First-principles data

Compound  System  Method  Remark  Ionization potential [eV]
NbOBrI  sheet, -0.75% biaxial strain in its plane  PBE0@PBE  -  6.24
In3AlGa2Se6  two-dimensional crystal, +4.8% in-plane biaxial strain  rVV10  doubtful  5.92
ordered W0.5Mo0.5Se2  two-dimensional crystal  GGA-PBEsol  -  5.04
ordered Hf0.5Zr0.5Se2  two-dimensional crystal, uniaxial strain εyy = -1.2%, y in-plane and ⊥ shortest lattice vector  HSEsol  -  5.91
ordered W0.5Mo0.5Se1.5Te0.5  two-dimensional crystal, uniaxial ε = -0.75% along the shortest lattice translation  HSE06@PBE  doubtful  5.38
GaS  two-dimensional crystal  PBEsol+D3  -  6.32
CdSnCl4  two-dimensional crystal  HSE03  -  7.30
GeBi2Te4  two-dimensional crystal, uniaxial strain εyy = +1.6%, y in-plane and ⊥ shortest lattice vector  GGA-PBE  -  5.23